Computed values

Calculations on CsCdRhBr6 (space group P312) with r2SCAN+rVV10 yield an electron effective mass for density of states calculations of 12 m0, an electron effective density of states (Nc) at room temperature of 1e+21 cm^-3, a CB1–CB2 separation of 0.02 eV, a hole eff. mass of 9.1 m0, a m*_DOS,h of 11 m0 and an effective density of states in the valence band at room temperature of 9.7e+20 cm^-3.